WMo$_{3}$S$_{2}$Se$_{6}$ (Pm), Mo-site Ta (TaMo) (site 2 of 3), sublattice concentration 1/6 by HSE06 (remark: doubtful: it includes the strain energy of another functional's geometry) => substitution energy -0.2 eV
HfTiN (P3m1), N-site C (CN), sublattice concentration 1/9 by PBEsol => substitution energy 2.0 eV
Sc$_{5}$FeZn$_{4}$ (P4/mmm), Zn-site Al (AlZn) (next to 8 Sc and 6 Zn), sublattice concentration 1/16 by r2SCAN => substitution energy -0.1 eV
Co$_{2}$ZrSi$_{2}$ (I4/mmm), Si-site As (AsSi), sublattice concentration 1/10 by HSE06 (remark: doubtful: it includes the strain energy of another functional's geometry) => substitution energy 0.5 eV
Cu$_{2}$SnTe$_{3}$ (Cm), Cu-site Bi (BiCu), sublattice concentration 1/10 by r2SCAN => substitution energy 1.7 eV
L12 MnNi$_{3}$ (Pm$\bar{3}$m), Ni-site Si (SiNi), sublattice concentration 1/24 by r2SCAN (remark: doubtful) => substitution energy -1.1 eV
ZrZn$_{3}$ (Pm$\bar{3}$m), Zr-site W (WZr), sublattice concentration 1/8 by MACE-MPA-0 (machine-learned potential) => substitution energy 1.5 eV
TiTaCr4 (F-43m), Zr substituting for Ti, 1 in 4 by r2SCAN => substitution energy 0.5 eV